{"compound": "TlIBr2", "space_group": "R-3m", "method": "r2SCAN+rVV10 shifted to the HSE06 gap", "calculated optical absorption onset relative to E_g [eV]": 0.37, "absorption threshold for vertical transitions at α = 10 μm⁻¹ [eV]": 2.74, "direct absorption coefficient at 589 nm [per μm]": 0.00, "maximum theoretical PV efficiency for a 0.5-micrometer-thick absorber (direct absorption only) [%]": 8.2}